First-principles data

Calculations on pyrite-type OsTe$_2$ with r²SCAN yield a mass density of 11.07 g/cm³, an energy relative to competing phases of 15 meV per atom, a cohesive energy per atom of 4.35 eV per atom and a N(E$_F$) of 0.02 per eV per atom. With r2SCAN+U, we obtain for Fe$_9$F$_{29}$ (P6$_3$/m) a mass density of 3.47 g/cm³ and an energy relative to competing phases of 41 meV per atom. With r2SCAN+rVV10, we obtain for BaSnNbN$_3$ (Pna2$_1$) a mass density of 5.68 g/cm³, an energy relative to competing phases of -21 meV per atom and a cohesive energy per atom of 5.42 eV per atom. Calculations on Zn$_2$OSe (P2$_1$) (no spin) with r2SCAN+rVV10 yield a mass density of 5.48 g/cm³ and a cohesive energy per atom of 3.38 eV per atom. With r2SCAN+rVV10, we obtain for ScZrF$_7$ (Imm2) a mass density of 3.56 g/cm³ and a cohesive energy per atom of 5.97 eV per atom. Calculations on RuNbO$_5$ (Cc) with r2SCAN+rVV10 yield a mass density of 5.78 g/cm³, an energy relative to competing phases of 33 meV per atom and a cohesive energy per atom of 5.93 eV per atom. With r2SCAN+rVV10, we obtain for KScTe2 (R-3m) a mass density of 4.41 g/cm³, an energy relative to competing phases of -85 meV per atom and a cohesive energy per atom of 4.02 eV per atom. With r²SCAN, we obtain for BaLa$_5$Ga$_3$ (P6$_3$/mcm) a mass density of 6.42 g/cm³, an energy relative to competing phases of 176 meV per atom, a cohesive energy per atom of 3.68 eV per atom and a N(E$_F$) of 0.64 per eV per atom. Calculations on Sc$_2$Au$_3$P$_4$ (P1) with r2SCAN+rVV10 yield a mass density of 7.73 g/cm³, an energy relative to competing phases of 91 meV per atom, a cohesive energy per atom of 4.51 eV per atom and a N(E$_F$) of 0.13 per eV per atom. Calculations on Y$_2$Fe$_2$Pd (I4/mmm) with r²SCAN yield a mass density of 6.54 g/cm³, an energy relative to competing phases of 274 meV per atom, a cohesive energy per atom of 4.44 eV per atom and a N(E$_F$) of 0.53 per eV per atom. Calculations on AgSbO3 (Fd-3m) with r²SCAN yield a mass density of 6.78 g/cm³, an energy relative to competing phases of -54 meV per atom and a cohesive energy per atom of 3.94 eV per atom. With r2SCAN+rVV10, we obtain for SmPtGeBr$_7$ (C2/m) a mass density of 5.61 g/cm³ and an energy relative to competing phases of 40 meV per atom. With r²SCAN, we obtain for Ti$_4$Fe$_{16}$AlSi$_{11}$ (I4/mmm) a mass density of 6.85 g/cm³, an energy relative to competing phases of -3 meV per atom, a cohesive energy per atom of 5.05 eV per atom and a N(E$_F$) of 0.11 per eV per atom. With r2SCAN+rVV10, we obtain for LiBiS$_2$ (Pnma) a mass density of 5.01 g/cm³, an energy relative to competing phases of 28 meV per atom and a cohesive energy per atom of 3.41 eV per atom. With r²SCAN, we obtain for SmRu2Al2B (P4/mmm) a mass density of 7.16 g/cm³, an energy relative to competing phases of -28 meV per atom and a N(E$_F$) of 0.41 per eV per atom. With r²SCAN, we obtain for Li2Ru2BAs2 (I4/mmm) a mass density of 5.83 g/cm³, an energy relative to competing phases of 195 meV per atom, a cohesive energy per atom of 4.31 eV per atom and a N(E$_F$) of 0.55 per eV per atom. Calculations on WBO4 (I41/amd) with r2SCAN+U yield a mass density of 8.05 g/cm³ and an energy relative to competing phases of 27 meV per atom. Calculations on Si$_2$O$_3$Se (Ima2) with r²SCAN yield a mass density of 2.67 g/cm³, an energy relative to competing phases of 57 meV per atom and a cohesive energy per atom of 5.74 eV per atom. Calculations on Cs$_{12}$CrAs$_{14}$O$_4$I$_4$ (P1) (no spin) with r2SCAN+rVV10 yield a mass density of 4.16 g/cm³ and a cohesive energy per atom of 3.19 eV per atom. With r2SCAN+rVV10, we obtain for rock-salt NaCl (Fm$\bar{3}$m) a mass density of 2.25 g/cm³, an energy relative to competing phases of -508 meV per atom and a cohesive energy per atom of 3.37 eV per atom. In the lab, it shows a density of 2.164 g/cm³ (from X-ray lattice constant) and a cohesive energy of 153 kcal/mol (six-coordinate structure). Calculations on BiIr2O7 (C2/c) with r2SCAN+rVV10 yield a mass density of 9.75 g/cm³, an energy relative to competing phases of 37 meV per atom, a cohesive energy per atom of 4.70 eV per atom and a N(E$_F$) of 0.33 per eV per atom. With r2SCAN+rVV10, we obtain for Sc$_2$SnTe$_5$ (C2/m) a mass density of 5.58 g/cm³, an energy relative to competing phases of 70 meV per atom, a cohesive energy per atom of 3.96 eV per atom and a N(E$_F$) of 0.26 per eV per atom. With r²SCAN, we obtain for CuSc$_3$O$_5$ (P$\bar{6}$m2) a mass density of 4.06 g/cm³, an energy relative to competing phases of 97 meV per atom and a cohesive energy per atom of 6.56 eV per atom. With r²SCAN, we obtain for Ba2PtSiO6 (P-3m1) a mass density of 6.91 g/cm³, an energy relative to competing phases of 104 meV per atom and a cohesive energy per atom of 5.53 eV per atom.